Computed values

bixbyite In₂O₃, substitutional N on the O site, charge +2, spin 1/2, about C1 symmetry by r²SCAN on HSE06 geometries => summed spin population Σρ(In) 0.01 electrons, summed spin population Σρ(N) 0.63 electrons, summed spin population Σρ(O) 0.36 electrons